With r2SCAN+rVV10, we obtain for a S adatom on Ti(0001) (remark: not checked against measurements) an Eb of the adatom relative to the free atom (negative = bound) of -6.766 eV.
Calculations on the gas-phase oxidative addition RhCl(PF3) + H2S → RhH(SH)Cl(PF3) with transition-state theory with Eckart tunneling on ωB97M-V//ωB97X-D3(BJ) (remark: this method missed its lab check on rates; in ωB97M-V at 300 °C it's limited by collisions, so only an upper bound; part of the path wasn't followed, so the barrier may be higher; needs a change of spin, so may be far slower; another path, which needs no crossing of spins, may set the rate; overstated, as the saddle lies below the reactants; may be far slower at low pressure) yield a log10 P_rxn (per collision, singlet channel, T = 100 °C, high-pressure limit) of 0.0, a log10 P_rxn (per collision, singlet channel, T = 200 °C, high-pressure limit) of 0.0, a log10 P_rxn (per collision, singlet channel, T = 300 °C, high-pressure limit) of 0.0 and a log10 P_rxn (per collision, singlet channel, T = 400 °C, high-pressure limit) of -0.1.
With r2SCAN+rVV10, we obtain for a bilayer of H-WSTe (S-W-Te from the bottom) on H-WSTe (Te-W-S from the bottom) in AbA AbA stacking (stacking order: bottom → top, anions: uppercase) (remark: not checked against measurements) a stacking energy relative to AbA BcB of 82.23 meV per unit cell and an interlayer distance between facing atomic planes of 3.682 Å.
Calculations on Si substituting for Cu at the coincidence interface of Al-terminated θ-CuAl2(001) with Ti(0001) (one solute atom per 1.08 nm², matched at 3:15 surface cells, rotated by 15°, Ti strained by 0.1% and -3.6%) with r2SCAN (remark: not checked against measurements; an idealized interface, with no sites tried inside the Ti; the partner has distorted; the host has moments that may be an artifact; the interface was relaxed in a higher electronic state; the conductor would break within itself first; the fracture surfaces are metastable) yield an E_seg,FS referenced to a substitutional solute in bulk CuAl2, solute on the Ti fracture surface, negative if attractive of -0.80 eV.
With TASK, we obtain for oxygen interstitial close to the amorphous ZrO2/amorphous Al2O3 interface (in amorphous Al2O3, 5.5 Å away from interface 1, relaxed coordination 2 × Al + 1 × O in charge state 0 and 4 × Al in charge state -2) (remark: one site in one model; a metastable level in HSE06; includes a wider rearrangement of the stack; the same calculation in HSE06 missed its lab check) an Et − Ev (-1/-2), a-ZrO2 of 1.22 eV.
With r2SCAN, we obtain for an O atom (neighbours Zn at 1.99 Å (which has 4 O), Zn at 2.04 Å (4 O), In at 2.11 Å (4 O), In at 2.23 Å (6 O)) in amorphous In-Ga-Zn-O (In:Ga:Zn = 2:1:1) (no defects, quench #8) (remark: not checked against measurements; a learned potential made the glass) an initial-state O 1s binding energy relative to the average for oxygen in the defect-free film of 0.74 eV.
Calculations on substitutional C on the Se site (CSe) in orthorhombic Sb2Se3 (at the 4c position, 3 × Sb at ⟨d⟩ = 2.87 Å) with HSE06 (remark: a further charge may be stable) yield a most positive stable charge state of 4 e and a minimum stable charge state of -2 e.
Calculations on the vacancy-P pair (VO–PSi) in ZrSiO4 (I4_1/amd) (charge 0, spin 1/2, about Cs symmetry, nucleus: O with 1 Si at 1.63 Å and 2 Zr at 2.16 to 2.19 Å, 2.16 Å from the atom with the most spin) with HSE06 yield a ¹⁷O A-tensor eigenvalue of smallest magnitude of 4.88 MHz, a ¹⁷O HFC principal value Aii (second largest in magnitude) of 8.63 MHz, a ¹⁷O HFC principal value Aii (greatest in magnitude) of 10.4 MHz and an A_iso^core(¹⁷O) of -1.33 MHz.
With HSE06, we obtain for the vacancy-Al pair (VO–AlZr) in ordered Hf0.5Zr0.5O2 (Pc) (polar orthorhombic phase, Hf and Zr in alternate (001) planes, charge 0, spin 1/2, on the O site with 2 Hf and 2 Zr at a mean 2.19 Å, about C1 symmetry, nucleus: O with 2 Hf at 2.06 to 2.07 Å and 1 Zr at 2.17 Å, 5.12 Å from the atom with the most spin) an a_iso(¹⁷O) of -8.05 MHz, an anisotropic part b of the ¹⁷O hyperfine interaction (A∥ = a_iso + 2b) of -1.77 MHz, a ¹⁷O CQ of 1.96 MHz, an electric field gradient asymmetry parameter of 0.20, a spin-up minus spin-down electron count in the atom's Voronoi cell of 0.011 electrons and a Ns↑ − Ns↓ in the atom's PAW sphere of 0.001 electrons.
With optB88-vdW//rev-vdW-DF2, we obtain for TaCl4 adsorbed on Al-terminated Al3Ta(110) precovered with 4.3 I per nm² (1.4 nm² cell) (remark: the same calculation in rev-vdW-DF2 missed its lab check on clean surfaces; the layer rearranges into a higher form than its reference, and a lower one may exist; an adsorbed state may be short-lived) an adsorbate binding energy (negative = attractive) of -1.50 eV.
Calculations on As on Ga's site next to interstitial H in zinc-blende GaAs (F-43m) (charge 0, spin 1/2, about C3v symmetry, nucleus: As with 3 Ga at 2.43 Å, 4.06 Å from the atom with the most spin) with HSE06 (remark: this charge is never the stable one; the isotropic part lacks core polarization; in a test radical the isotropic part was over 25% off the all-electron value) yield a ⁷⁵As A-tensor principal value closest to zero of 96.3 MHz, a ⁷⁵As principal hyperfine coupling constant of intermediate magnitude of 96.3 MHz and an arsenic-75 hyperfine tensor eigenvalue with the largest absolute value of 154 MHz.
With CCSD(T) with measured sublimation enthalpies, we obtain for the reaction RhCp(CO)2(g) + 25/4 O2(g) → Rh(s) + 5 CO2(g) + 2 CO(g) + 5/2 H2O(g) a reaction enthalpy at 298 K of -27.19 eV.
With HSE06, we obtain for N on C's site with added H near the interface of nitrided SiO2 on the polar faces of 4H-SiC (interface 1, nitrided SiO2 against the Si face ((0001)) of 4H-SiC, 6.4 Å into the 4H-SiC) (remark: one site in one model; its depth differs with its charge; not checked against measurements) an energy gained by moving H from an interstitial site 4.9 Å into 4H-SiC to the bound site, EF at the valence-band edge of 4H-SiC of -0.42 eV.
With DD-PBE0 on HSE06 geometries, we obtain for substitutional Ni on the Hf site (NiHf) in zircon-type HfSiO4 (charge 0, spin 1, about C1 symmetry, nucleus: Si with 4 O at 1.61 to 1.64 Å, 3.58 Å from the atom with the most spin) (remark: the isotropic part lacks core polarization) an A_iso(²⁹Si) of -5.24 MHz and an anisotropic HF interaction constant b for ²⁹Si (defined by A∥ = a + 2b) of -0.74 MHz.
With r2SCAN+rVV10, we obtain for a gain peak (mostly the bend of NH bonded to two Si; the higher in wavenumber of 2 such) in the infrared difference spectrum (after less before, reacting groups only, field normal to the surface, 20 cm-1 line width) of the step N-H* + SiCl4 → N-SiCl3* + HCl on β-Si3N4(0001) surface terminated with 6.0 NH2 and 6.0 NH per nm² (cell area 1.5 nm²) (remark: not checked against measurements; the product may have lower forms) a per-cell gain in infrared absorption intensity, given as that of one equally tall line of 120 km/mol.
Calculations on splitting of CH3OH* into CH3* and OH* on the (321) face of molybdenum with preadsorbed iodine at 6.3 × 10¹⁴ cm⁻² (surface cell area 1.11 nm²) with harmonic transition-state theory on optB88-vdW//rev-vdW-DF2 (remark: the same calculation in rev-vdW-DF2 missed its lab check on clean surfaces' barriers; a structure isn't fully relaxed; the program warned about an electronic state) yield a log10 of the forward rate coefficient in s⁻¹ at 200 °C of 1.0, a log10 of the forward rate coefficient in s⁻¹ at 300 °C of 3.3, a log10 of the forward rate coefficient in s⁻¹ at 400 °C of 5.0, a common logarithm of the rate constant of the back reaction in s⁻¹ per site, at 300 °C and unit coverages of -8.2 and a decadic logarithm of the reactive sticking coefficient at 300 °C in the absence of blocking by the layer of -6.8.